Zr3Co2PtAl3 (P-62m, hexagonal)
functional: DFT-PBEsol
elastic stiffness coefficient c33: 188.8 GPa
elastic stiffness coefficient c44: 91.92 GPa
Poisson's ratio (Voigt–Reuss–Hill average): 0.321
longitudinal sound speed in the polycrystalline material: 5.650 km/s
polycrystalline shear wave velocity: 2.901 km/s
θ_D from elastic constants: 383.2 K

(110)-oriented LiLuNiGe surface (F-43m, cubic), slab thickness = 8.7 Å
functional: DFT (r2SCAN)
workfunction: 2.5 eV

ordered Mg0.5Cd0.5Te (I-42d, tetragonal)
functional: DFT (r2SCAN)
hole effective mass (harmonic mean over directions): 0.350 m_e
modulus of rigidity (Hill average): 13.75 GPa
E_VRH: 36.89 GPa
elastic stiffness coefficient c11: 49.58 GPa
elastic stiffness coefficient c12: 33.10 GPa
elastic stiffness coefficient c13: 33.21 GPa

CaSnO3, (110) slab, thickness ≈ 12 Å, indices referred to the ordered cell, Ba substituted for the outermost Ca
functional: PBEsol+D3(BJ)
remark: doubtful: the cells may differ in a second way, such as a distortion that only some of them made, so their differences needn't come from the stated change
IP: 4.2 eV

Ba2Ag2Cu2SeS3 (Cm, monoclinic)
functional: BEEF-vdW
remark: doubtful: the cell and its end members may not have kept one structure
formation energy referenced to the Cmme phases of BaAgCuSe2 and BaAgCuS2: 2.153 meV atom⁻¹

LaYSiO5 (Pc, monoclinic), substitutional Sb impurity at the Si site (SbSi) (site 1 of 2), 1 out of 4
functional: DFT (r2SCAN)
net magnetic moment of the simulation cell (spin only): 1 Bohr magnetons
maximum local spin moment: 0.212 Bohr magnetons

δ-FeAl3Si2 (Pbcn, orthorhombic), substitutional Ga impurity at the Al site (GaAl) (10-fold site), 1 out of 12
functional: hybrid DFT (HSE06)
density of states within about 0.4 eV of the Fermi energy: 0.214 states/eV per atom

Ca10N4Se3S (P1, triclinic)
functional: DFT (r2SCAN)
remark: doubtful
hole effective mass (harmonic mean over directions): 0.718 m_e

Cd3Hg2SeTe4 (Imm2)
functional: Stillinger-Weber (force field)
bulk modulus K: 44 GPa

Nb2RuB2 (P4/mnc, tetragonal), substitutional Ga impurity at the B site (GaB), 1 out of 16
functional: r²SCAN+SOC
remark: doubtful: it includes the strain energy of another functional's geometry
substitution energy E_sub: 1.9 eV

HgTe (F-43m), Se substituting for Hg, 1 in 16
functional: DFT (r2SCAN)
cell parameter a: 6.571 angstrom
doped-site bond distance d_avg, averaged over the 4 nearest neighbours: 2.985 angstrom
ΔV_atom/V_atom: -0.124 %

Sn2InSbSe5 (Cmc21)
functional: DFT (LDA)
hole effective mass (harmonic mean over directions): 0.403 m_e

Ti2AgAl3 (Cmmm, orthorhombic)
functional: hybrid DFT (HSE06)
calculated bandgap energy: 0.0 eV

Hf8C4N3 (C2/m, monoclinic), substitutional Zr impurity at the Hf site (ZrHf) (next to 4 C and 1 N), 1 out of 16
functional: DFT-PBEsol
density of states within about 0.4 eV of the Fermi energy: 0.245 states/eV per atom

(0001)-oriented Mg2ScPd2 surface (P-3m1, trigonal), slab thickness = 11.0 Å
functional: PET-OMAD-S (machine-learned potential)
surface energy γ: 0.8 J/m²

TiSn3S7Se (Pm, monoclinic)
functional: r²SCAN+D3(BJ)
cell volume per atom: 23 Å3/atom

HfSn4SSe9 (Cm), sheet, 1 layer
functional: EV93
remark: doubtful
CBM depth below vacuum: 4.9 eV

(11-20)-oriented Co3NiCu2 surface (P-6m2, hexagonal), slab thickness = 7.4 Å
functional: HISS
calculated bandgap energy: 0.0 eV

Be6NiZn (R-3m, rhombohedral), substitutional Ga impurity at the Be site (GaBe) (next to 10 Be, 1 Ni and 3 Zn), 1 out of 24
functional: TM
remark: doubtful: it includes the strain energy of another functional's geometry
substitution energy E_sub: 0.7 eV

stannite-type Cu2ZnSiTe4, substitutional Rh impurity at the Cu site (RhCu), 1 out of 10
functional: DFT (r2SCAN)
cell parameter a: 5.973 angstrom
cell parameter along the c axis: 11.94 angstrom
doped-site bond distance d_avg, averaged over the 4 nearest neighbours: 2.546 angstrom
ΔV_atom/V_atom: 0.152 %

Ti4CrC2N3 (R3m, rhombohedral), substitutional S impurity at the N site (SN) (site 1 of 3), 1 out of 12
functional: DFT (r2SCAN)
remark: doubtful
net magnetic moment of the simulation cell (spin only): 8.862 Bohr magnetons

Au5In (R32, rhombohedral), substitutional Pb impurity at the In site (PbIn), 1 out of 4
functional: DFT-PBEsol
remark: doubtful
density of states within about 0.4 eV of the Fermi energy: 0.338 states/eV per atom

BaBF5 (Pmn21)
functional: PET-MAD-S 1.6 (machine-learned potential)
remark: without LO-TO splitting
highest-frequency Γ mode without LO–TO splitting: 1158 1/cm

CoNiSi4 (Pmmn, orthorhombic), neutral C interstitial (C_i), 24-atom host supercell
functional: DFT-PBEsol
density of states within about 0.4 eV of the Fermi energy: 0.230 states/eV per atom